At the GGA-PBEsol level, the band of the wag of H bonded to B and Ge (mixed with the rock of BH2 bonded to two Ge; twist of BH2 bonded to two Ge; one mode per cell) at the reacting site after the step B2H6(g) → BH3* + BH3(g) (at the two atoms of one dimer (bare Ge and bare Ge)) on otherwise H-covered Si(001)-2×1, with its top layer of Ge (2.4 nm² cell) (remark: not checked against measurements; the product may have lower forms) shows an infrared intensity (per cell, field normal to the surface) of 0.0 km/mol. According to r²SCAN+rVV10, the band of the O-H stretch of OH bonded to Si (3 modes per cell) at the reacting site after the step Hf-O-H* + ZrCl4 → Hf-O-ZrCl3* + HCl (earlier: HfCl4 binds at O-H and loses Cl as HCl, then H2O replaces the grafted group's Cl with OH, releasing HCl (three times)) on alpha-cristobalite SiO2 (101) surface carrying 4.9 × 10¹⁴ single silanols/cm² (1.6 nm² cell) (remark: not checked against measurements; the product may have lower forms) has an infrared intensity (per cell, field normal to the surface) of 30 km/mol. According to GGA-PBEsol, the band of the antisymmetric Mo-F stretch of F bonded to Mo (mixed with the torsion of NH2 bonded to Si; the lower in wavenumber of 2 such; one mode per cell) at the reacting site after the step N-MoF5* + NH3 → N-MoF4(NH2)* + HF (earlier: MoF6 binds at N-H and loses F as HF; one surface proton had also moved) on β-Si3N4(0001) with 6.0 NH2 and 6.0 NH per nm² (1.5 nm² cell) (remark: not checked against measurements; the product may have lower forms; less sure, as it couples to atoms that were held; rough, from few k-points) has an infrared intensity (per cell, summed over both in-plane directions) of 390 km/mol. According to GGA-PBEsol, the band of the symmetric N-C stretch of CH3 bonded to N (mixed with the rock of CH3 bonded to N; one mode per cell) at the reacting site after the step SiMe3(NMe2) → SiMe3* + NMe2* on clean α-Al2O3(0001) surface (1.4 nm² cell) (remark: not checked against measurements; the product may have lower forms) has an infrared intensity (per cell, field normal to the surface) of 40 km/mol. At the GGA-PBEsol level, the band of the torsion of CH3 bonded to N (mixed with the skeletal bend at Hf bonded to Ge and three N; 3 modes per cell) at the reacting site after the step Ge-H* + Hf(NMe2)4 → Ge-Hf(NMe2)3* + HNMe2 on H-passivated Ge(100)-2×1 surface made up of H–Ge–Ge–H dimers (1.3 nm² cell) (remark: not checked against measurements; the product may have lower forms) shows an infrared intensity (per cell, field normal to the surface) of 13 km/mol. According to GGA-PBEsol, the band of the bend of OH bonded to two Hf (mixed with the Hf-O stretch of OH bonded to two Hf; the 2nd highest in wavenumber of 3 such; one mode per cell) at the reacting site before the step O-HfCl3* + H2O → O-HfCl2(OH)* + HCl (earlier: HfCl4 binds at O-H and loses Cl as HCl) on hydroxylated monoclinic HfO2(-111) slab carrying 2.3 bridging and 2.3 terminal OH groups per square nanometer (1.3 nm² cell) (remark: not checked against measurements; less sure, as it couples to atoms that were held; rough, from few k-points) has an infrared intensity (per cell, summed over both in-plane directions) of 82 km/mol.